[r²SCAN] Zr2TiV3N8 (Cm): density = 5.943 g/cm³, mean distance to the nearest neighbour = 1.976 Å, lattice constant a = 9.529 Å, lattice constant b = 2.948 Å, lattice constant c = 9.850 Å, β of the conventional cell = 90.17 °
[HSE] Cs2RuF2IBr3 (Fmm2): density = 3.955 g/cm³, mean distance to the nearest neighbour = 2.604 Å, lattice constant a = 10.57 Å, lattice constant b = 11.40 Å, lattice constant c = 10.75 Å, mean distance from Br to its nearest neighbour = 2.513 Å
[r²SCAN] Cd2HgMg2S4Se (Imm2): density = 5.620 g/cm³, mean distance to the nearest neighbour = 2.658 Å, lattice constant a = 3.845 Å, lattice constant b = 5.398 Å, lattice constant c = 19.40 Å, mean distance from Cd to its 6 nearest neighbours = 2.726 Å
[r²SCAN] WNbVCrC3 (Pm): density = 9.340 g/cm³, mean distance to the nearest neighbour = 2.058 Å, lattice constant a = 5.150 Å, lattice constant b = 2.973 Å, lattice constant c = 9.815 Å, β of the conventional cell = 100.3 °
[r²SCAN] IrWO4 (I41md): density = 10.88 g/cm³, mean distance to the nearest neighbour = 1.962 Å, lattice constant a = 6.519 Å, lattice constant c = 6.319 Å, mean distance from Ir to its 6 nearest neighbours = 2.048 Å, mean distance from W to its 6 nearest neighbours = 1.979 Å
[r²SCAN] ordered CoSi0.5Ge0.5 (Cm): density = 7.436 g/cm³, mean distance to the nearest neighbour = 2.337 Å, lattice constant a = 11.18 Å, lattice constant b = 3.680 Å, lattice constant c = 4.831 Å, β of the conventional cell = 100.8 °
[r²SCAN] Sr8Mg (I4/mmm): density = 2.607 g/cm³, mean distance to the nearest neighbour = 3.940 Å, lattice constant a = 13.88 Å, lattice constant c = 4.796 Å, mean distance from Sr to its 14 nearest neighbours = 4.343 Å
[r²SCAN] La4Pd4Zn3Sn (Pm): density = 8.075 g/cm³, mean distance to the nearest neighbour = 2.801 Å, lattice constant a = 7.223 Å, lattice constant b = 4.564 Å, lattice constant c = 8.085 Å, β of the conventional cell = 90.48 °
[r²SCAN] AgPd7 (C2/m): density = 11.64 g/cm³, mean distance to the nearest neighbour = 2.755 Å, lattice constant a = 18.88 Å, lattice constant b = 2.755 Å, lattice constant c = 4.826 Å, β of the conventional cell = 104.3 °
[r²SCAN] Zr3In4 (P4/mbm): density = 7.304 g/cm³, mean distance to the nearest neighbour = 3.030 Å, lattice constant a = 10.21 Å, lattice constant c = 3.196 Å, mean distance from Zr to its 10 nearest neighbours = 3.134 Å
[GGA-PBEsol] Cu4Zn2SiGeSe8 (Amm2): density = 5.486 g/cm³, mean distance to the nearest neighbour = 2.365 Å, lattice constant a = 7.833 Å, lattice constant b = 7.824 Å, lattice constant c = 11.04 Å, mean distance from Ge to its 4 nearest neighbours = 2.413 Å
[HSE] SrCa5Ga4P8 (C2): density = 3.291 g/cm³, mean distance to the nearest neighbour = 2.543 Å, lattice constant a = 12.77 Å, lattice constant b = 9.884 Å, lattice constant c = 6.515 Å, β of the conventional cell = 90.92 °
[GGA-PBEsol] Au4SnSiSb2 (Imma): density = 11.56 g/cm³, mean distance to the nearest neighbour = 2.674 Å, lattice constant a = 8.111 Å, lattice constant b = 11.06 Å, lattice constant c = 7.543 Å, mean distance from Si to its 6 nearest neighbours = 2.584 Å
[GGA-PBEsol] FePd2Mn3Ni9 (Imm2): density = 9.275 g/cm³, mean distance to the nearest neighbour = 2.481 Å, lattice constant a = 3.473 Å, lattice constant b = 7.755 Å, lattice constant c = 12.79 Å, mean distance from Fe to its 12 nearest neighbours = 2.519 Å
[HSE] Ca2SnS2O2 (Pbam): density = 3.887 g/cm³, mean distance to the nearest neighbour = 2.312 Å, lattice constant a = 5.899 Å, lattice constant b = 12.19 Å, lattice constant c = 3.504 Å, mean distance from O to its nearest neighbour = 2.241 Å
[r²SCAN] Au4Cu2ZrPbTe8 (Amm2): density = 7.538 g/cm³, mean distance to the nearest neighbour = 2.627 Å, lattice constant a = 8.859 Å, lattice constant b = 8.857 Å, lattice constant c = 12.55 Å, mean distance from Pb to its 4 nearest neighbours = 2.939 Å
[GGA-PBEsol] Ca2Mg2Ag5Au3In4 (Cm): density = 9.097 g/cm³, mean distance to the nearest neighbour = 2.836 Å, lattice constant a = 16.20 Å, lattice constant b = 4.735 Å, lattice constant c = 8.294 Å, β of the conventional cell = 99.65 °
[r²SCAN] Ca2Sn2TeSeO12 (C2): density = 5.051 g/cm³, mean distance to the nearest neighbour = 1.950 Å, lattice constant a = 11.29 Å, lattice constant b = 9.024 Å, lattice constant c = 5.204 Å, β of the conventional cell = 117.4 °
[r2SCAN+D3(BJ)] HfTiZr2Se2O10 (Cm): density = 5.850 g/cm³, mean distance to the nearest neighbour = 1.893 Å, lattice constant a = 8.087 Å, lattice constant b = 6.446 Å, lattice constant c = 8.572 Å, β of the conventional cell = 112.6 °
[r²SCAN] Ag2Sc2CdInAl2 (Cmmm): density = 6.327 g/cm³, mean distance to the nearest neighbour = 2.993 Å, mean distance from In to its 12 nearest neighbours = 3.010 Å, mean distance from Cd to its 12 nearest neighbours = 3.007 Å
[GGA-PBEsol] Ba4Hf2ZrTiS12 (I4mm): density = 5.002 g/cm³, mean distance to the nearest neighbour = 2.608 Å, lattice constant a = 9.816 Å, lattice constant c = 9.855 Å, mean distance from Ti to its 6 nearest neighbours = 2.407 Å, mean distance from Zr to its 6 nearest neighbours = 2.485 Å
[r²SCAN] PtRh3Ni2Al6 (I4mm): density = 8.375 g/cm³, mean distance to the nearest neighbour = 2.527 Å, lattice constant a = 4.130 Å, lattice constant c = 18.21 Å, mean distance from Rh to its 14 nearest neighbours = 2.748 Å, mean distance from Pt to its 14 nearest neighbours = 2.774 Å
[GGA-PBEsol] Mg4LaCePtCu (Amm2): density = 5.949 g/cm³, mean distance to the nearest neighbour = 2.805 Å, lattice constant a = 8.201 Å, lattice constant b = 4.291 Å, lattice constant c = 10.07 Å, mean distance from La to its 13 nearest neighbours = 3.312 Å
[r²SCAN] Ni2Cu3Al4In (Cm): density = 6.317 g/cm³, mean distance to the nearest neighbour = 2.446 Å, lattice constant a = 12.16 Å, lattice constant b = 4.071 Å, lattice constant c = 6.765 Å, β of the conventional cell = 123.6 °